Simulation summary

crystal  symmetry  method  result
half-Heusler ScPdSb  No. 216  the RPA on a second structure type (on r2SCAN's orbitals)  relative energy of the PbFCl-type form by the RPA 123 meV per atom; absolute RPA energy difference from the PbFCl-type form 123 meV per atom
half-Heusler MgPtSn  -  the RPA on a second structure type (on r2SCAN's orbitals)  relative energy of the PbFCl-type form by the RPA 134 meV per atom
half-Heusler ScPtSb  F-43m  the RPA on a second structure type (on r2SCAN's orbitals)  relative energy of the PbFCl-type form by the RPA 306 meV per atom; absolute RPA energy difference from the PbFCl-type form 306 meV per atom
half-Heusler TiRhSb  F-43m  the RPA on a second structure type (on r2SCAN's orbitals)  relative energy of the PbFCl-type form by the RPA 196 meV per atom; absolute RPA energy difference from the PbFCl-type form 196 meV per atom